First-principles data

formula & symmetry & functional & result \\
\hline
Cr1 Mg2 Pt9 & P4/mmm & DFT-r2SCAN & maximum spin moment within an atomic sphere 3.05 μ_B \\
Fe6 Lu1 Sn6 & P6/mmm & DFT-r2SCAN & fractional change in magnetic moment per fractional change in volume 0.75; K 104 GPa \\